DFT results

Si2Ti (space group Fddd) (C54 structure, axes b < a < c, in compression along [010], other stresses relaxed) was studied in RPBE (remark: not checked against measurements; in r2SCAN an instability sets in before the peak), where its ideal strength in compression (first peak of true stress vs. strain) equals 50.3 GPa and its nominal compressive strain at the stress maximum equals 15 %. Co impurity in Ti (space group P63/mmc) was studied in optB86b-vdW on r2SCAN geometries (remark: the same calculation in r2SCAN missed its lab check on differences between solutes; this route is in doubt), where its equilibrium activation energy for diffusion by the vacancy mechanism, relative to its most stable site equals 2.76 eV. Within scalar-relativistic PBE0, an isolated pair of neutral Mg and Cs atoms (lowest electronic state found, relative to the separate atoms) (remark: not checked against measurements) is found to have an interatomic potential energy U(r) at r = 0.5 Å of 1241.0 eV, an interatomic potential energy U(r) at r = 0.6 Å of 740.6 eV, an interatomic potential energy U(r) at r = 0.7 Å of 457.3 eV, an interatomic potential energy U(r) at r = 0.8 Å of 285.5 eV, an interatomic potential energy U(r) at r = 0.9 Å of 184.8 eV and an interatomic potential energy U(r) at r = 1 Å of 125.2 eV. Within LAK on r2SCAN geometries, the metal atom (of those within 4 Å) whose 1s level changes most at interstitial H (charge +1) in non-crystalline InGaZnO4 formed by cooling at 3 kelvin per picosecond (remark: such values missed their lab check, which had only other elements; a learned potential made the glass; some sites include a lasting rearrangement of the glass) is found to have an average magnitude of C_Q = e²qQ/h for ¹¹⁵In over 15 sites where the species is In of 245 MHz, a ¹¹⁵In nuclear quadrupole coupling constant C_Q (absolute value, minimum over 15 indium sites) of 138 MHz, a largest absolute ¹¹⁵In quadrupole coupling constant C_Q among 15 sites where the atom is In of 355 MHz, a ¹¹⁵In C_Q magnitude std. dev. (1σ, 15 In sites) of 62 MHz, an average absolute ¹¹⁵In quadrupole coupling constant C_Q for the 7 sites where In is bonded to 5 O of 270 MHz and an average absolute ¹¹⁵In quadrupole coupling constant C_Q for the 8 sites where In is bonded to 6 O of 222 MHz. Within DFT-PBEsol, Ti_4 on O-terminated TiN(111), O filling every site of the next N layer (unreacted on the surface) (remark: the same calculation in r2SCAN+rVV10 missed its lab check; rests on an intact structure that is metastable against reacting with the surface; its magnetic state differs between methods; an idealized termination) is found to have an energy of the heaped or upright form less the flat-lying form of 1.10 eV. Within hybrid DFT (HSE06), Cr at the Ge position in zinc-blende Ge0.5Si0.5 (remark: this method missed its lab check) is found to have a highest stable charge q of 0.00 e and a minimum stable charge state of -1 e. the gas-phase reaction Al(N(CH3)2)(C2H5)2 → AlH(C2H5)2 + CH3NCH2 was studied in r2SCAN-D4//PBE0-D3(BJ) (remark: the same calculation in ωB97M-V missed its lab check on main-group barriers; the saddle lies below the separated products), where its ΔH‡(298 K), single step equals 141.5 kJ mol⁻¹. F5Nb2 (space group Im-3m) was studied in optB88-vdW//rev-vdW-DF2 (remark: not checked against measurements; has imaginary modes; open d shells are described poorly without a U), where its formation enthalpy equals -2.94 eV per atom.